AsH3 on Si(100)-(2×1) where every dimer carries one NH2 on one atom and one H on the other, the NH2 always on the same side of the row (undissociated, 0.85 molecules/nm²) was studied in r2SCAN+rVV10, where its shortest nonbonded As···H distance between adsorbate As and surface H equals 2.93 angstrom and its largest As-H bond length change upon adsorption equals 0.004 angstrom.